DFT results

barium-doped tetragonal ZrO₂ (space group P42/nmc) with Ba on 3.12% of its cation sites and compensating vacancies on 1.56% of its O sites, +1% biaxial strain relative to the polar phase's (111) plane, lowest-energy orientation for this phase, one Zr₃₁BaO₆₃ SQS cell | r²SCAN+rVV10 (remark: the tetragonal cell is distorted, and is tetragonal only on average) | mean Born effective charge of Ba: 2.78 e | mean Born effective charge of Zr: 5.39 e | mean Born effective charge of O: -2.70 e
barium-doped ZrO₂, monoclinic P21/c polymorph, 6.25% cation-site substitution, 3.12% of O sites vacant as compensation, +2% biaxial strain relative to the polar phase's (111) plane, lowest-energy orientation for this phase, one Zr₃₀Ba₂O₆₂ SQS cell | r²SCAN+rVV10 | mean Born effective charge of Ba: 2.89 e | mean Born effective charge of Zr: 5.28 e | mean Born effective charge of O: -2.65 e
tetragonal (P42/nmc) Hf0.5Zr0.5O2 with Ba on 3.12% of the cation sites and compensating vacancies on 1.56% of the O sites, clamped to the polar phase's (001) plane at -2% biaxial strain, in its own lowest orientation, one quasi-random Zr16Hf15BaO63 cell | r²SCAN+rVV10 (remark: the tetragonal cell is distorted, and is tetragonal only on average) | mean Born effective charge of Ba: 2.82 e | mean Born effective charge of Hf: 5.26 e | mean Born effective charge of Zr: 5.40 e | mean Born effective charge of O: -2.67 e
vacancy-compensated Ba-doped Pca2₁ HfO₂, Ba on 3.12% of cation sites and vacancies on 1.56% of O sites, (111) growth plane, +3% biaxial strain, disorder represented by a single quasi-random Hf₃₁BaO₆₃ supercell | r²SCAN+rVV10 | mean Born effective charge of Ba: 2.83 e | mean Born effective charge of Hf: 5.18 e | mean Born effective charge of O: -2.59 e